stannite-type copper zinc silicon selenide, neutral vacant Cu site (Va_Cu), calculated in a cell of 32 atoms by hybrid DFT (HSE06) => theoretical largest E_g near the Fermi energy 1.719 eV, theoretical gap between the highest occupied and lowest unoccupied levels 0.000 eV; vs observed: undoped Cu2ZnSiSe4 (wurtz-stannite, Pmn21): band gap 2.2 eV (indirect, E parallel to c, extrapolated to 0 K)
Hf6Zr2C4N (C2/m) by BEEF-vdW (remark: doubtful: it includes the strain energy of another functional's geometry) => energy of mixing ΔE_mix (reference states: Hf8C4N and Zr8C4N, both in space group R-3m) -0.142 meV per atom
tetragonal CaHfNi2 (P4/mmm, #123) by hybrid DFT (HSE06) => electronic density of states near the Fermi level (within about 0.4 eV) 0.456 states/eV per atom
trigonal TiNb5Al2C4 (P3m1, #156), Zr at the Nb position (Zr_Nb) (site 2 of 5), 1-in-20 replacement by DFT (r2SCAN) => a 3.133 Å, c lattice constant 19.00 Å, mean dopant-site bond length (CN = 3) 2.243 Å, ΔV_atom/V_atom 0.724 %
rhombohedral FeCo3 (R-3m, #166) by DFT-PBEsol => electronic density of states near the Fermi level (within about 0.4 eV) 1.240 states/eV per atom, spin polarisation of the electronic states near the Fermi level -36.35 %, maximum site-projected spin moment 2.216 μB
orthorhombic YSc2InN4 (Pmmm, #47), Ge at the In position (Ge_In), 1-in-4 replacement by DFT (r2SCAN) => a 3.265 Å, lattice parameter b 4.682 Å, c lattice constant 6.477 Å, mean dopant-site bond length (CN = 6) 2.165 Å, ΔV_atom/V_atom -1.958 %
monoclinic ordered Ta0.25Nb0.75NO (C2, #5) by DFT (r2SCAN) => mean atomic volume 13 Å3/atom
hexagonal YNi2In (P63/mmc, #194) by DFT-PBEsol => electronic density of states near the Fermi level (within about 0.4 eV) 0.681 states/eV per atom
rhombohedral LiYS2 (R-3m, #166) by SG4 => mean atomic volume 19 Å3/atom
Nb5Ge2Sb (I4/mcm), neutral Nb vacancy (4-fold site), 32-atom cell, from the pure elements by DFT (r2SCAN) => formation energy E_f 1.6 eV
andalusite (Al2SiO5), H at the O position (H_O) (site 4 of 4), 1-in-20 replacement by DFT (r2SCAN) => energy of substitution 7.6 eV
monoclinic Nb9Ni2Pt16 (C2/m, #12), pair in the far arrangement by DFT (r2SCAN) => electronic density of states near the Fermi level (within about 0.4 eV) 0.561 states/eV per atom, pair binding energy (negative = bound) 0.004 eV